First-principles data

We ran rev-vdW-DF2 on the reaction Ir(MeCp)(cod)* + O* → Ir(cyclo[CCH2CH2CHCHCH2CH2CH])(MeCp)* + OH* on Ir(111) precovered with 7.4 O per nm² (1.61 nm² cell, cod: 1,5-cyclooctadiene) and found that its C-H bond length in the transition state (breaking bond) is 1.43 angstrom, its d(H–O) at the transition state for the incipient bond is 1.15 angstrom, its transition-state imaginary-mode wavenumber with immobile slab atoms, sign dropped is 806 cm⁻¹, its net Bader charge on the adsorbate in the activated complex is 0.10 e and its zero-point energy contribution to the forward activation barrier is -0.15 eV.